At the RPBE//rev-vdW-DF2 level, CH3O adlayer on Si-terminated NiSi2(111) (slab area 1.15 × 10⁻¹⁴ cm² per cell) (remark: not checked against measurements; the surface itself rearranges; at best metastable in rev-vdW-DF2; may be far too high, as forms that rebuild the surface were set aside) shows a mean formation energy per adsorbate (12.2 per nm², against CH4(g), H2O(g) and H2(g)) of 1.77 eV.